Simulation summary

Compound; Symmetry; Case; Method; Remark; A_iso(¹⁷⁷Hf) [MHz]; ¹⁷⁷Hf anisotropic hyperfine parameter b (A∥ = a + 2b) [MHz]
monoclinic hafnium(IV) oxide; P21/c, monoclinic; oxygen divacancy (VO–VO), charge +1, spin 1/2, on the O site with 4 Hf at a mean 2.20 Å and the O site with 3 Hf at a mean 2.08 Å, about C1 symmetry, nucleus: Hf with 6 O at 2.04 to 2.22 Å, 6.28 Å from the atom with the most spin; r²SCAN on HSE06 geometries; "hardly checked against measurements for such a metal; the orbital term is left out, and may be large; the isotropic part lacks core polarization"; 52.7; 4.88